Computed values

Compound; Symmetry; Case; Method; Remark; Result
monoclinic hafnium zirconium titanium sulfide Hf2ZrTi2S10; C2/m; isolated sheet, N = 2 layers; rev-vdW-DF2; doubtful; m_e* 0.54 m0
SrB2C2; I4/mcm; -; DFT (r2SCAN); -; "calculated widest DOS gap near the Fermi level E_F 0.555 eV; calculated energy gap between occupied and unoccupied states 0.555 eV"
monoclinic yttrium cobalt telluride Y3CoTe(110) surface; P21/m; 10.4 Å slab; DFT (LDA); -; workfunction 3.5 eV
tetragonal zirconium palladium germanide Zr2Pd9Ge; P4/mmm; Nb on the Zr site, 1 in every 4 substituted; r²SCAN+rVV10+SOC; -; substitution energy E_sub 1.9 eV